Calculated properties

formula; symmetry; theory; work function Φ [eV]
Au₄Pt(011̄5) surface; R3̄m, No. 166; DFT (r2SCAN); 5.31